Q: What does r2SCAN give for platinum replacing nickel in Y2Ni2Ga (#71) (1 in 12)?
A: The DOS near E_F (about ±0.4 eV) is 0.696 states/eV per atom.

Q: What does r2SCAN give for ZrV2N4 (#63)?
A: The heat of formation is -1.29 eV per atom.

Task: estimate the r2SCAN result for neutral platinum on the copper site in PtCu2Al (#123) (32-atom cell).
Answer: DOS near E_F (about ±0.4 eV) 0.333 states/eV per atom

Q: What does r2SCAN+SOC give for Ba2IrAgN (#123)?
A: The DOS near E_F (about ±0.4 eV) is 0.375 states/eV per atom.

Q: What does MACE-MPA-0 (machine-learned potential) give for Pd9Sn2Pb (#164)?
A: The modulus of rigidity (Hill average) is 53.19 GPa, the E_VRH is 142.1 GPa, the highest zone-center phonon frequency of the computed cell is 181.3 cm-1, the ΔH_mix relative to Pd3Sn (Pm-3m) and Pd3Pb (Pm-3m) is -0.243 meV/atom, the Poisson's ratio (Voigt–Reuss–Hill average) is 0.336 and the polycrystalline longitudinal sound velocity is 4.341 km s⁻¹.

Q: What does MS-PBEl give for HfVSe3Te (#8)?
A: The DOS near E_F (about ±0.2 eV) is 0.366 states/eV per atom, the spin polarization P close to the Fermi level is 58.88 % and the largest local magnetic moment (spin contribution) is 1.615 μ_B.

Task: estimate the r2SCAN result for a (0001) film of V (about 11 Å thick).
Answer: workfunction 3.91 eV

Task: estimate the HISS result for an In5NP4(11-20) slab (#160) (4.0 Å film).
Answer: calculated lowest direct bandgap 2.828 eV